Computed values

r2SCAN+rVV10 predicts that CsZr8Si8Sb4Te4 [Cmmm, orthorhombic] has a density of 5.85 g/cm³, an energy above competing phases of -3 meV/atom, a cohesive energy of 5.17 eV/atom and a states at Fermi level of 0.25 per eV per atom.

r2SCAN predicts that Ti2Mo2GeC3 [P63/mmc] has a density of 7.11 g/cm³, an energy above competing phases of 36 meV/atom, a cohesive energy of 6.49 eV/atom and a states at Fermi level of 0.51 per eV per atom.

r2SCAN predicts that NaLi2Hf6B14 [R-3m] has a density of 8.19 g/cm³, a cohesive energy of 6.48 eV/atom and a states at Fermi level of 0.078 per eV per atom.

r2SCAN predicts that TiW3 [Immm] has a density of 15.71 g/cm³, an energy above competing phases of 23 meV/atom, a cohesive energy of 7.20 eV/atom and a states at Fermi level of 0.74 per eV per atom.

r2SCAN+U gives NaMn2FeO6 [C2/m, monoclinic] a density of 3.85 g/cm³ and an energy above competing phases of 17 meV/atom.

r2SCAN predicts that Ca16Hf15TeO48 [P1] has a density of 6.81 g/cm³, an energy above competing phases of 35 meV/atom and a cohesive energy of 6.87 eV/atom.

r2SCAN gives Ni16Ge14BAs [Pm, monoclinic] a density of 8.11 g/cm³, an energy above competing phases of 42 meV/atom, a cohesive energy of 4.53 eV/atom and a states at Fermi level of 0.31 per eV per atom.

r2SCAN+rVV10 predicts that K2LiAlAs2 [P-4m2, tetragonal] has a density of 3.05 g/cm³, an energy above competing phases of 51 meV/atom and a cohesive energy of 2.97 eV/atom.

r2SCAN+rVV10 gives CaGa2Sb2 [R-3m, rhombohedral] a density of 5.11 g/cm³, an energy above competing phases of 13 meV/atom, a cohesive energy of 3.32 eV/atom and a states at Fermi level of 0.04 per eV per atom.

r2SCAN gives NiPd4Pt3 [I4/mmm, tetragonal] a density of 15.12 g/cm³, an energy above competing phases of 39 meV/atom, a cohesive energy of 4.80 eV/atom and a states at Fermi level of 1.47 per eV per atom.

r2SCAN predicts that Zr4AgC2 [P63/mmc] has a density of 6.77 g/cm³, a cohesive energy of 6.43 eV/atom and a states at Fermi level of 0.514 per eV per atom.

r2SCAN+U gives CaMnFeO4 [P-6] a density of 4.68 g/cm³ and an energy above competing phases of 104 meV/atom.

r2SCAN predicts that Na3Ba3Ca3ScB6N12 [R3m, rhombohedral] has a density of 3.50 g/cm³ and a cohesive energy of 5.26 eV/atom.

r2SCAN gives Ta7WSi16 [F222] a density of 9.20 g/cm³, an energy above competing phases of 17 meV/atom and a states at Fermi level of 0.25 per eV per atom.

r2SCAN gives Pr2Co3Ge5 [Ibam, orthorhombic] a density of 7.97 g/cm³, an energy above competing phases of 11 meV/atom and a states at Fermi level of 0.52 per eV per atom.

r2SCAN predicts that brownmillerite-type Sr2In2O5 has a density of 5.73 g/cm³, an energy above competing phases of 46 meV/atom and a cohesive energy of 4.87 eV/atom.

r2SCAN gives Fe5Pt4Au [P4/nmm, tetragonal] a density of 14.76 g/cm³, an energy above competing phases of 19 meV/atom, a cohesive energy of 5.21 eV/atom and a states at Fermi level of 0.59 per eV per atom.

r2SCAN+rVV10 gives ordered AlSb0.5As0.5 [P-4m2, tetragonal] a density of 4.03 g/cm³, an energy above competing phases of 32 meV/atom and a cohesive energy of 3.73 eV/atom.

r2SCAN gives Ir2Mo3O12 [R-3c, rhombohedral] a density of 4.85 g/cm³, an energy above competing phases of 51 meV/atom and a cohesive energy of 5.50 eV/atom.

r2SCAN+rVV10 predicts that TiV2MoO10 [Pc, monoclinic] has a density of 3.20 g/cm³, an energy above competing phases of 21 meV/atom and a cohesive energy of 6.08 eV/atom.

r2SCAN+rVV10 gives Na3MgP2O6N [C222_1, orthorhombic] a density of 2.85 g/cm³, an energy above competing phases of 33 meV/atom and a cohesive energy of 4.95 eV/atom.

r2SCAN predicts that Ti3Au2C2 [P6_3mc, hexagonal] has a density of 9.92 g/cm³, an energy above competing phases of 20 meV/atom, a cohesive energy of 5.92 eV/atom and a states at Fermi level of 0.42 per eV per atom.

r2SCAN gives Zr3Ta2Sn3 [P6_3/mcm, hexagonal] a density of 9.71 g/cm³, a cohesive energy of 5.77 eV/atom and a states at Fermi level of 0.636 per eV per atom.

r2SCAN+U predicts that LiNi16IrO18 [Cm] has a density of 7.14 g/cm³ and an energy above competing phases of 38 meV/atom.